Relaxed structures from a DFT study of O3 adsorbed on zinc-blende ZnS(110), with one H2S for each top Zn, a third of them split into SH and H

They can include metastable forms and reference structures, such as a clean host or a free molecule. Learned potentials proposed many of the starting structures, and made any amorphous part.

A slab (H12O3S36Zn30), relaxed in r2SCAN+rVV10 with the first 24 atoms held:
81
Lattice="11.3905 0 0 0 10.7391 0 0 0 27" pbc="T T F"
S 1.895 3.932 5.009
S 5.694 3.935 5.002
S 9.492 3.94 5
S 1.895 9.301 5.009
S 5.688 9.309 5
S 9.487 9.304 5.002
Zn 0.001 4.998 5.58
Zn 3.793 4.993 5.576
Zn 7.592 4.996 5.572
Zn 3.789 10.368 5.58
Zn 7.589 10.366 5.572
Zn 11.387 10.363 5.576
Zn 5.689 2.686 6.943
Zn 9.492 2.686 6.937
Zn 5.689 8.055 6.937
Zn 9.491 8.056 6.943
Zn 1.89 2.691 6.958
Zn 1.901 8.06 6.958
S 3.791 1.343 7.074
S 7.591 1.341 7.067
S 11.386 1.336 7.069
S -0.001 6.712 7.073
S 3.794 6.706 7.069
S 7.59 6.71 7.067
S 1.895 4.005 8.922
S 5.703 4.014 8.901
S 9.489 4.003 8.912
S 1.881 9.382 8.913
S 5.691 9.364 8.914
S 9.488 9.355 8.929
Zn 3.789 5.354 8.983
Zn 7.61 5.369 8.977
Zn 11.384 5.357 8.986
Zn 3.799 10.712 8.974
Zn 7.595 10.714 8.971
Zn 11.359 10.731 8.977
Zn 5.693 2.601 10.727
Zn 1.889 7.977 10.749
S 3.778 1.332 10.847
S 11.374 1.363 10.835
S 7.606 1.314 10.863
Zn 1.89 2.735 10.877
Zn 9.469 2.733 10.864
S 3.801 6.704 10.863
S 7.592 6.726 10.851
S 11.379 6.673 10.895
Zn 5.687 8.099 10.876
Zn 9.512 8.086 10.893
S 5.62 4.127 12.551
S 1.939 9.526 12.568
Zn 11.371 5.181 12.702
Zn 7.678 5.336 12.682
Zn 7.662 10.563 12.657
Zn 11.263 10.733 12.684
Zn 3.984 0.057 12.774
S 1.877 3.91 12.836
S 9.439 3.922 12.837
Zn 3.569 5.451 12.824
S 5.74 9.33 12.816
S 9.543 9.269 12.868
H 5.519 3.314 13.624
H 1.966 8.752 13.675
H 6.957 7.785 14.037
H 8.346 2.313 14.116
H 0.789 2.397 14.053
H 4.223 7.742 14.191
H 10.871 7.627 14.312
S 11.333 1.454 14.592
H 6.501 1.677 14.598
S 7.77 1.211 14.697
S 3.967 1.295 14.717
S 7.376 6.657 14.687
S 11.324 6.439 14.788
S 3.694 6.635 14.755
H 1.251 6.809 14.819
H 6.063 6.312 14.909
H 0.925 0.81 15.27
H 4.706 0.393 15.386
O 1.342 9.281 15.732
O 2.332 9.68 16.464
O 2.476 0.207 16.565

A slab (H12O3S36Zn30), relaxed in r2SCAN+rVV10 with the first 24 atoms held:
81
Lattice="11.3905 0 0 0 10.7391 0 0 0 27" pbc="T T F"
S 1.895 3.932 5.009
S 5.694 3.935 5.002
S 9.492 3.94 5
S 1.895 9.301 5.009
S 5.688 9.309 5
S 9.487 9.304 5.002
Zn 0.001 4.998 5.58
Zn 3.793 4.993 5.576
Zn 7.592 4.996 5.572
Zn 3.789 10.368 5.58
Zn 7.589 10.366 5.572
Zn 11.387 10.363 5.576
Zn 5.689 2.686 6.943
Zn 9.492 2.686 6.937
Zn 5.689 8.055 6.937
Zn 9.491 8.056 6.943
Zn 1.89 2.691 6.958
Zn 1.901 8.06 6.958
S 3.791 1.343 7.074
S 7.591 1.341 7.067
S 11.386 1.336 7.069
S -0.001 6.712 7.073
S 3.794 6.706 7.069
S 7.59 6.71 7.067
S 1.896 4.002 8.922
S 5.706 4.013 8.902
S 9.49 3.998 8.917
S 1.883 9.382 8.914
S 5.69 9.364 8.914
S 9.485 9.361 8.925
Zn 3.791 5.349 8.977
Zn 7.613 5.367 8.975
Zn 11.385 5.354 8.982
Zn 3.8 10.718 8.981
Zn 7.591 10.718 8.975
Zn 11.363 10.731 8.978
Zn 5.691 2.608 10.735
S 11.376 1.36 10.839
S 7.596 6.725 10.848
Zn 1.895 7.984 10.759
S 3.787 1.329 10.858
S 7.6 1.31 10.874
Zn 1.899 2.72 10.87
Zn 9.466 2.721 10.868
S 3.801 6.699 10.856
S 11.378 6.682 10.881
Zn 5.688 8.1 10.875
Zn 9.51 8.094 10.886
S 5.622 4.136 12.57
S 1.971 9.531 12.568
Zn 11.342 5.179 12.666
Zn 7.693 5.33 12.673
Zn 7.66 10.558 12.674
Zn 11.299 10.714 12.678
Zn 4.02 0.096 12.835
S 1.848 3.919 12.824
S 9.437 3.901 12.848
Zn 3.553 5.421 12.79
S 5.742 9.316 12.819
S 9.555 9.275 12.862
H 5.505 3.299 13.628
H 1.995 8.792 13.696
H 0.742 2.421 14.011
H 6.93 7.79 14.02
H 4.423 7.648 14.092
H 8.225 2.295 14.163
H 10.804 7.636 14.239
S 0.114 1.369 14.644
H 6.398 1.554 14.628
S 7.706 1.164 14.725
S 3.969 1.425 14.687
S 11.29 6.47 14.745
S 3.764 6.647 14.716
S 7.486 6.708 14.661
H 1.199 6.866 14.716
H 1.309 0.869 15.035
H 6.245 6.269 15.012
H 4.501 0.492 15.498
O 3.366 9.149 15.795
O 1.208 9.221 15.992
O 2.359 9.187 16.567

A slab (H12O3S36Zn30), relaxed in r2SCAN+rVV10 with the first 24 atoms held:
81
Lattice="11.3905 0 0 0 10.7391 0 0 0 27" pbc="T T F"
S 1.895 3.932 5.009
S 5.694 3.935 5.002
S 9.492 3.94 5
S 1.895 9.301 5.009
S 5.688 9.309 5
S 9.487 9.304 5.002
Zn 0.001 4.998 5.58
Zn 3.793 4.993 5.576
Zn 7.592 4.996 5.572
Zn 3.789 10.368 5.58
Zn 7.589 10.366 5.572
Zn 11.387 10.363 5.576
Zn 5.689 2.686 6.943
Zn 9.492 2.686 6.937
Zn 5.689 8.055 6.937
Zn 9.491 8.056 6.943
Zn 1.89 2.691 6.958
Zn 1.901 8.06 6.958
S 3.791 1.343 7.074
S 7.591 1.341 7.067
S 11.386 1.336 7.069
S -0.001 6.712 7.073
S 3.794 6.706 7.069
S 7.59 6.71 7.067
S 1.895 4 8.927
S 5.709 4.015 8.901
S 9.491 3.995 8.918
S 1.881 9.38 8.914
S 5.689 9.365 8.913
S 9.489 9.361 8.928
Zn 3.791 5.345 8.974
Zn 7.617 5.367 8.974
Zn 11.384 5.354 8.984
Zn 3.798 10.716 8.977
Zn 7.592 10.716 8.974
Zn 11.364 10.736 8.983
Zn 5.693 2.614 10.737
Zn 1.891 7.966 10.747
S 3.788 1.335 10.846
S 11.381 1.366 10.846
S 7.599 6.736 10.84
S 7.598 1.309 10.872
Zn 1.902 2.737 10.892
Zn 9.465 2.72 10.872
S 3.804 6.694 10.852
S 11.377 6.665 10.896
Zn 5.686 8.099 10.872
Zn 9.522 8.093 10.89
S 5.617 4.155 12.567
S 1.979 9.512 12.553
Zn 11.35 5.134 12.679
Zn 7.694 5.337 12.656
Zn 7.661 10.559 12.668
Zn 11.316 10.714 12.669
Zn 4.016 0.09 12.806
S 9.418 3.896 12.849
Zn 3.512 5.408 12.776
S 5.742 9.316 12.818
S 1.848 3.883 12.867
S 9.562 9.284 12.865
H 5.528 3.325 13.631
H 2.01 8.772 13.68
H 6.921 7.795 14.018
H 8.217 2.301 14.15
H 4.452 7.636 14.076
H 10.793 7.604 14.237
H 1.577 1.425 14.632
S 3.939 1.462 14.632
H 6.396 1.548 14.641
S 7.51 6.725 14.65
S 0.218 1.229 14.718
S 7.708 1.168 14.72
S 11.273 6.439 14.75
S 3.763 6.656 14.704
H 1.177 6.841 14.727
H 6.292 6.261 15.035
H 0.382 0.094 15.445
H 4.298 0.498 15.501
O 3.226 9.075 15.722
O 1.092 9.066 16.154
O 2.308 9.084 16.604

A slab (H12O3S36Zn30), relaxed in r2SCAN+rVV10 with the first 24 atoms held:
81
Lattice="11.3905 0 0 0 10.7391 0 0 0 27" pbc="T T F"
S 1.895 3.932 5.009
S 5.694 3.935 5.002
S 9.492 3.94 5
S 1.895 9.301 5.009
S 5.688 9.309 5
S 9.487 9.304 5.002
Zn 0.001 4.998 5.58
Zn 3.793 4.993 5.576
Zn 7.592 4.996 5.572
Zn 3.789 10.368 5.58
Zn 7.589 10.366 5.572
Zn 11.387 10.363 5.576
Zn 5.689 2.686 6.943
Zn 9.492 2.686 6.937
Zn 5.689 8.055 6.937
Zn 9.491 8.056 6.943
Zn 1.89 2.691 6.958
Zn 1.901 8.06 6.958
S 3.791 1.343 7.074
S 7.591 1.341 7.067
S 11.386 1.336 7.069
S -0.001 6.712 7.073
S 3.794 6.706 7.069
S 7.59 6.71 7.067
S 1.892 3.998 8.928
S 5.708 4.009 8.909
S 9.49 3.989 8.922
S 1.881 9.386 8.906
S 5.688 9.367 8.914
S 9.489 9.367 8.926
Zn 11.364 -0.001 8.981
Zn 3.79 5.341 8.973
Zn 7.615 5.362 8.97
Zn 11.381 5.353 8.986
Zn 3.8 10.721 8.977
Zn 7.589 10.719 8.976
Zn 1.89 7.96 10.722
S 3.784 1.34 10.848
Zn 5.692 2.623 10.764
S 3.799 6.691 10.846
S 7.603 6.748 10.823
S 7.592 1.308 10.878
S 11.387 1.356 10.853
Zn 1.897 2.749 10.904
Zn 9.468 2.713 10.879
S 11.374 6.665 10.899
Zn 5.677 8.091 10.865
Zn 9.523 8.098 10.883
S 5.616 4.186 12.569
Zn 7.698 5.337 12.624
S 1.966 9.486 12.553
Zn 11.35 5.133 12.691
Zn 7.633 10.566 12.678
Zn 11.302 10.706 12.676
Zn 4.003 0.066 12.772
S 9.418 3.896 12.849
Zn 3.521 5.425 12.802
S 5.728 9.3 12.823
S 1.851 3.887 12.878
S 9.54 9.291 12.866
H 2.082 8.633 13.601
H 5.596 3.471 13.714
H 6.787 7.704 14.067
H 8.187 2.316 14.181
H 10.699 7.62 14.167
H 4.42 7.662 14.211
S 7.591 6.736 14.617
S 7.681 1.171 14.729
S 0.224 1.285 14.691
H 1.619 1.328 14.69
S 3.836 1.353 14.659
H 6.379 1.573 14.706
S 11.222 6.501 14.747
S 3.523 6.756 14.673
H 1.12 6.934 14.695
H 6.561 6.046 15.156
H 0.19 0.214 15.508
H 4.133 0.343 15.499
O 3.867 4.246 15.72
O 6.008 4.013 15.987
O 4.834 4.136 16.523

A slab (H12O3S36Zn30), relaxed in r2SCAN+rVV10 with the first 24 atoms held:
81
Lattice="11.3905 0 0 0 10.7391 0 0 0 27" pbc="T T F"
S 1.895 3.932 5.009
S 5.694 3.935 5.002
S 9.492 3.94 5
S 1.895 9.301 5.009
S 5.688 9.309 5
S 9.487 9.304 5.002
Zn 0.001 4.998 5.58
Zn 3.793 4.993 5.576
Zn 7.592 4.996 5.572
Zn 3.789 10.368 5.58
Zn 7.589 10.366 5.572
Zn 11.387 10.363 5.576
Zn 5.689 2.686 6.943
Zn 9.492 2.686 6.937
Zn 5.689 8.055 6.937
Zn 9.491 8.056 6.943
Zn 1.89 2.691 6.958
Zn 1.901 8.06 6.958
S 3.791 1.343 7.074
S 7.591 1.341 7.067
S 11.386 1.336 7.069
S -0.001 6.712 7.073
S 3.794 6.706 7.069
S 7.59 6.71 7.067
S 1.893 3.992 8.935
S 5.703 4.017 8.897
S 9.494 3.993 8.918
S 1.878 9.388 8.907
S 5.689 9.368 8.921
S 9.492 9.359 8.921
Zn 11.36 0.008 8.999
Zn 3.781 5.348 8.98
Zn 7.616 5.36 8.97
Zn 11.388 5.352 8.984
Zn 3.794 10.716 8.966
Zn 7.599 10.712 8.968
Zn 5.712 2.611 10.724
Zn 1.881 7.981 10.738
S 3.775 1.371 10.825
S 7.594 6.723 10.838
S 7.613 1.317 10.857
S 11.378 1.33 10.889
Zn 9.496 2.722 10.876
Zn 1.85 2.751 10.922
S 3.799 6.71 10.85
S 11.385 6.658 10.896
Zn 5.695 8.082 10.87
Zn 9.525 8.077 10.871
S 5.606 4.152 12.543
S 1.916 9.5 12.573
Zn 7.698 10.569 12.648
Zn 3.95 10.672 12.569
Zn 11.381 5.163 12.72
Zn 7.686 5.332 12.66
Zn 11.193 0.069 12.845
S 9.438 3.928 12.839
Zn 3.52 5.458 12.803
S 9.53 9.232 12.843
S 5.757 9.333 12.824
S 1.875 3.9 12.888
H 5.517 3.364 13.628
H 2.112 8.667 13.62
H 7.023 7.782 14.046
H 8.558 2.308 14.062
H 4.299 7.74 14.087
H 10.841 7.67 14.205
O 4.152 1.04 14.323
H 6.646 1.859 14.338
H 0.712 2.141 14.388
S 7.825 1.285 14.64
S 7.404 6.643 14.692
S 3.686 6.707 14.704
H 1.237 6.893 14.744
S 11.317 1.136 14.832
S 11.313 6.522 14.765
H 6.088 6.321 14.902
H 4.594 9.869 15.415
H 1.411 10.693 15.501
S 4.388 0.463 15.689
O 2.145 10.056 15.812
O 3.026 0.249 16.505
